Calculated properties

According to ωB97M-V//r²SCAN+rVV10, the reaction O-H* + AlMe2(OiPr) → O-AlMe2* + iPrOH (AlMe2(OiPr) = isopropoxodimethylaluminium) on amorphous SiO2 with 4.1 OH per nm² (1.45 nm² cell) (remark: not checked against measurements; one patch of a glass that a learned potential made; the slab has a lower form) has an E(adsorbed products) − E(separated reactants) of -2.01 eV, an overall reaction energy, separated reactants to separated products of -1.14 eV and a product desorption energy of 0.87 eV.